DFT results

compound & case & functional & max. bond angle C-Co-H [°] \\
\hline
gaseous CoH(CO)4 & name: tetracarbonylhydridocobalt & ωB97X-D3(BJ) & 180 \\